[DFT (r2SCAN)] interfacial N dangling bond backed by three Ga, with F added, in SiO2 on the polar faces of GaN, d = 1.1 Å into GaN, interface 2: N-polar GaN(000-1)/SiO2 (remark: one site in one model; the site was built around H, so may be tight; a lower structure may be missing; not checked against measurements): binding energy (positive if bound) relative to a free F atom (charge 0 before and after) = 2.07 eV, binding energy (positive if bound) relative to a free F atom (Fermi level at mid-gap of GaN) = 2.07 eV
[DFT (r2SCAN)] a C dangling bond (backed by three Si) with added F near the interface of SiO2 on 4H-SiC(11-20), 0.9 Å into the 4H-SiC from interface 2 (remark: one site in one model; the site was built around H, so may be tight; a lower structure may be missing; not checked against measurements): binding energy (positive if bound) relative to a free F atom (charge 0 before and after) = 3.12 eV, binding energy (positive if bound) relative to a free F atom (Fermi level at the VBM of 4H-SiC) = 3.12 eV